Cd₅ZnTe₆ (P3m1, No. 156) was studied in DFT-PBEsol, where its calculated smallest direct gap equals 0.632 eV.